Calculated properties

LaOTe [Cmce] | DFT (PBEsol) | mean density of states in a window of roughly ±0.4 eV centred on EF 0.211 states/eV per atom
C15 Cr₂Nb [Fd3̄m] | DFT-LDA | mean density of states in a window of roughly ±0.4 eV centred on EF 1.128 states/eV per atom
Cu₃Pt [I4/mmm] | DFT-LDA | mean density of states in a window of roughly ±0.4 eV centred on EF 0.332 states/eV per atom
α-diplatinum silicide | WC | mean density of states in a window of roughly ±0.4 eV centred on EF 0.266 states/eV per atom
ScHf2As [Cmcm] | TPSS | mean density of states in a window of roughly ±0.4 eV centred on EF 0.789 states/eV per atom
Ca4LaLuGe2N2 [P4/mmm], 1 + 1 superlattice | MVS | mean density of states in a window of roughly ±0.4 eV centred on EF 0.038 states/eV per atom
AlCu₃GaHf₂Ni [P3m1], 2/2 superlattice | DFT (PBEsol) | mean density of states in a window of roughly ±0.4 eV centred on EF 0.432 states/eV per atom
InNZr₂ [R3̄m] | r2SCAN meta-GGA | mean density of states in a window of roughly ±0.4 eV centred on EF 0.409 states/eV per atom
Mn3Co [P-6m2] | r2SCAN meta-GGA | mean density of states in a window of roughly ±0.4 eV centred on EF 1.199 states/eV per atom
LiPd₂ [Fd3̄m] | DFT-LDA | mean density of states in a window of roughly ±0.4 eV centred on EF 0.472 states/eV per atom
AgMoNbRu₄Ti [P4/mmm], 1/1 superlattice | DFT-LDA | mean density of states in a window of roughly ±0.4 eV centred on EF 0.611 states/eV per atom
MnFeNi4Si2 [P4/mmm] | r2SCAN meta-GGA | mean density of states in a window of roughly ±0.4 eV centred on EF 0.571 states/eV per atom | DOS spin polarization near EF -36.10 % | maximum local spin moment 3.575 μB
HfNbPt₂Si₂ [Pmn2₁] | DFT (PBEsol) | mean density of states in a window of roughly ±0.4 eV centred on EF 0.454 states/eV per atom
Ca₃Zn [P4/mmm] | BEEF-vdW | mean density of states in a window of roughly ±0.4 eV centred on EF 0.952 states/eV per atom
sudovikovite (platinum(IV) selenide) | MS2 | mean density of states in a window of roughly ±0.4 eV centred on EF 0.214 states/eV per atom
CrLiNaSe₄Ti [P2/m], 1/1 superlattice | r2SCAN meta-GGA | mean density of states in a window of roughly ±0.4 eV centred on EF 0.331 states/eV per atom | DOS spin polarization near EF 98.09 % | maximum local spin moment 3.261 μB